| crystal | space group | method | remark | result |
|---|---|---|---|---|
| HfTiSnC | P63mc | r²SCAN | metallic, and in good metals electrons carry most of the heat | Pugh's ductility index (B/G) 1.50; longitudinal elastic wave velocity (v_l) 5.45 km s⁻¹; shear wave velocity 3.24 km s⁻¹; average sound velocity 3.58 km s⁻¹; characteristic Debye temperature Θ 422 K; minimum lattice thermal conductivity 1.0 W m⁻¹ K⁻¹ |
| TiV7O12 | P1 | r2SCAN+U | - | electron effective mass 17.00 mₑ |